Compound & Case & Functional & Remark & ¹¹⁵In quadrupolar coupling constant C_Q [MHz] & Asymmetry ηQ of the quadrupole coupling tensor \\
\hline
amorphous InGaZnO4 of low density (4.75 g/cm³) & In atom (bonded to 5 O; 3.82 Å from the defect) at an O vacancy (charge +2; the missing O was bonded to 2 In and 1 Ga; nearest metals In at 1.9 Å, In at 2.5 Å, Ga at 2.7 Å, Ga at 3.4 Å and In at 3.8 Å) & r²SCAN & such values missed their lab check, which had only other elements; a learned potential made the glass & 72 & 0.76 \\